First-principles data

hexagonal TiSe2 [No. 186] was studied in r2SCAN+D3(BJ), where its density equals 5.134 g/cm³, its mean distance to the nearest neighbour equals 2.546 Å, its lattice constant a equals 3.536 Å, its lattice constant c equals 12.29 Å and its shortest distance from Ti to another atom equals 2.544 Å. As measured, TiSe2 (hexagonal, P-3m1) has a density of 5.26 g/cm³.